{"formula": "ZnO (P63mc) with Se on 6.25% of the O sites (2.6×10²¹ cm⁻³)", "case": "periodic array of neutral dopants, at the undoped r2SCAN lattice, no spin-orbit coupling", "xc": "r²SCAN", "remark": "not checked against measurements; the valence band edge is ill-defined", "Ev(doped) − Ev(undoped) for the lowest sublevel of the split edge [eV]": -0.095, "lowest-sublevel spectral weight of the split valence band edge Ev [%]": 53, "shift of the second-lowest VBM sublevel (doped − undoped) [eV]": 0.662, "VBM spectral weight (second split component from the bottom) [%]": 30}
{"formula": "aluminum-doped 3C-SiC (F-43m) with [Al_Si] = 7.6×10²⁰ cm⁻³ (1.56% of that sublattice)", "case": "periodic array of neutral dopants, at the undoped r2SCAN lattice, no spin-orbit coupling", "xc": "LAK on r2SCAN geometries", "remark": "not checked against measurements", "Ev(doped) − Ev(undoped) for the lowest sublevel of the split edge [eV]": -0.342, "lowest-sublevel spectral weight of the split valence band edge Ev [%]": 10, "shift of the second-lowest VBM sublevel (doped − undoped) [eV]": 0.073, "VBM spectral weight (second split component from the bottom) [%]": 90}
{"formula": "cubic In₂O₃ (space group Ia-3) in which Ta replaces 3.12% of the In atoms (9.5×10²⁰ cm⁻³)", "case": "periodic array of neutral dopants, site beside 6 O, at the undoped r2SCAN lattice, site symmetry 2, no spin-orbit coupling", "xc": "LAK on r2SCAN geometries", "remark": "not checked against measurements; another form is close in energy, and other methods may prefer it", "Ev(doped) − Ev(undoped) for the lowest sublevel of the split edge [eV]": -0.290, "lowest-sublevel spectral weight of the split valence band edge Ev [%]": 8, "shift of the second-lowest VBM sublevel (doped − undoped) [eV]": -0.058, "VBM spectral weight (second split component from the bottom) [%]": 82}
{"formula": "3C-SiC (F-43m) containing 1.8×10²¹ cm⁻³ of substitutional B_C (3.7% of the C sublattice)", "case": "periodic array of neutral dopants, at the undoped r2SCAN lattice, no spin-orbit coupling", "xc": "TASK on r2SCAN geometries", "remark": "not checked against measurements; its carriers are neither clearly free nor bound; the valence band edge is ill-defined", "doping-induced energy shift of the lowest VBM sublevel, minority spin [eV]": -0.299, "spectral weight of the lowest VBM-derived level (minority spin) [%]": 46, "shift of the second-lowest minority-spin VBM-derived level upon doping [eV]": 0.574, "spectral weight of the second-lowest VBM-derived level (minority spin) [%]": 53}
{"formula": "silicon (space group Fd-3m) with a substitutional aluminum concentration of 1.5×10²¹ atoms/cm³ (3.12 at.%)", "case": "periodic array of neutral dopants, at the undoped r2SCAN lattice, no spin-orbit coupling", "xc": "LAK on r2SCAN geometries", "remark": "not checked against measurements", "Ev(doped) − Ev(undoped) for the lowest sublevel of the split edge [eV]": -0.899, "lowest-sublevel spectral weight of the split valence band edge Ev [%]": 7, "shift of the second-lowest VBM sublevel (doped − undoped) [eV]": 0.213, "VBM spectral weight (second split component from the bottom) [%]": 92}
{"formula": "cubic In₂O₃ (space group Ia-3) in which Al replaces 3.12% of the In atoms (9.5×10²⁰ cm⁻³)", "case": "periodic array of neutral dopants, site beside 6 O, at the undoped r2SCAN lattice, site symmetry -3, no spin-orbit coupling", "xc": "r²SCAN", "remark": "not checked against measurements; another form is close in energy, and other methods may prefer it", "Ev(doped) − Ev(undoped) for the lowest sublevel of the split edge [eV]": -0.232, "lowest-sublevel spectral weight of the split valence band edge Ev [%]": 7, "shift of the second-lowest VBM sublevel (doped − undoped) [eV]": 0.032, "VBM spectral weight (second split component from the bottom) [%]": 88}
{"formula": "boron-doped 3C-SiC (F-43m) with [B_C] = 4.5×10²⁰ cm⁻³ (0.926% of that sublattice)", "case": "periodic array of neutral dopants, at the undoped r2SCAN lattice, no spin-orbit coupling", "xc": "r²SCAN", "remark": "not checked against measurements; its carriers are neither clearly free nor bound; the valence band edge is ill-defined", "doping-induced energy shift of the lowest VBM sublevel, minority spin [eV]": -0.130, "spectral weight of the lowest VBM-derived level (minority spin) [%]": 48, "shift of the second-lowest minority-spin VBM-derived level upon doping [eV]": 0.216, "spectral weight of the second-lowest VBM-derived level (minority spin) [%]": 50}
{"formula": "2H-MoSe2 (P63/mmc) with P on 6.25% of the Se sites (2.0×10²¹ cm⁻³)", "case": "bulk layered crystal, periodic array of neutral dopants, at the undoped r2SCAN+rVV10 lattice, no spin-orbit coupling", "xc": "LAK on r2SCAN+rVV10 geometries", "remark": "not checked against measurements", "Ev(doped) − Ev(undoped) for the lowest sublevel of the split edge [eV]": -0.492, "lowest-sublevel spectral weight of the split valence band edge Ev [%]": 26, "shift of the second-lowest VBM sublevel (doped − undoped) [eV]": 0.388, "VBM spectral weight (second split component from the bottom) [%]": 71}
{"formula": "β-Ga2O3 (C2/m) with La on 4.17% of the Ga sites (1.6×10²¹ cm⁻³)", "case": "periodic array of neutral dopants, site beside 6 O, at the undoped r2SCAN lattice, site symmetry m, no spin-orbit coupling", "xc": "HSE06 on r2SCAN geometries", "remark": "not checked against measurements", "Ev(doped) − Ev(undoped) for the lowest sublevel of the split edge [eV]": -0.054, "lowest-sublevel spectral weight of the split valence band edge Ev [%]": 10, "shift of the second-lowest VBM sublevel (doped − undoped) [eV]": 0.007, "VBM spectral weight (second split component from the bottom) [%]": 68}
{"formula": "F-43m SiGe host with thallium incorporated at 3.12% of the germanium lattice positions (7.3×10²⁰ cm⁻³)", "case": "ordered alloy, periodic array of neutral dopants, at the undoped r2SCAN lattice, no spin-orbit coupling", "xc": "r²SCAN", "remark": "not checked against measurements", "Ev(doped) − Ev(undoped) for the lowest sublevel of the split edge [eV]": -0.767, "lowest-sublevel spectral weight of the split valence band edge Ev [%]": 11, "shift of the second-lowest VBM sublevel (doped − undoped) [eV]": 0.191, "VBM spectral weight (second split component from the bottom) [%]": 87}
{"formula": "4H-SiC (P63mc) with Sb on 2.78% of the C sites (1.3×10²¹ cm⁻³)", "case": "periodic array of neutral dopants, site beside 4 Si (hexagonal), at the undoped r2SCAN lattice, site symmetry 3m, no spin-orbit coupling", "xc": "TASK on r2SCAN geometries", "remark": "not checked against measurements; another form is close in energy, and other methods may prefer it; the valence band edge is ill-defined", "Ev(doped) − Ev(undoped) for the lowest sublevel of the split edge [eV]": -0.270, "lowest-sublevel spectral weight of the split valence band edge Ev [%]": 60, "shift of the second-lowest VBM sublevel (doped − undoped) [eV]": 0.705, "VBM spectral weight (second split component from the bottom) [%]": 34}
{"formula": "ZnO (space group P6_3mc) doped with 5.9×10²⁰ cm⁻³ of Ge replacing 1.39% of the Zn atoms", "case": "periodic array of neutral dopants, at the undoped r2SCAN lattice, no spin-orbit coupling", "xc": "LAK on r2SCAN geometries", "remark": "not checked against measurements", "Ev(doped) − Ev(undoped) for the lowest sublevel of the split edge [eV]": -0.297, "lowest-sublevel spectral weight of the split valence band edge Ev [%]": 16, "shift of the second-lowest VBM sublevel (doped − undoped) [eV]": 0.043, "VBM spectral weight (second split component from the bottom) [%]": 77}